Q: What does PBEsol ΔSCF on r2SCAN+rVV10 geometries give for an Al atom (in C2H6AlO; bonded to O and C, and to 2 O of the surface) of the adsorbed product of the step O-AlEt2* + H2O → O-AlEt(OH)* + C2H6 (earlier: AlEt3 monomer binds at O-H and loses Et as C2H6) on hydroxylated α-Al2O3 (0001) facet with bridge-bonded OH at a surface concentration of 15.3/nm² (coverage = 0.73/nm2) (remark: its lab check passed, but had no case like this; the product may have lower forms)?
A: The Al 2p3/2 BE shift from the substrate signal is 0.11 eV.

Task: estimate the r2SCAN + spin-orbit coupling result for LaRhIn2 in Cmcm (r2SCAN structure, axes a < c < b).
Answer: product of bulk resistivity and electron mean free path for current along a, with constant mean free path 22.2 ×10⁻¹⁶ Ω m², resistivity–mean free path product for transport along b, constant-λ approximation 21.0 ×10⁻¹⁶ Ω m², resistivity–mean free path product for transport along c, constant-λ approximation 18.0 ×10⁻¹⁶ Ω m² and ρλ product (constant mean free path, from the direction-averaged conductivity) 20.2 ×10⁻¹⁶ Ω m²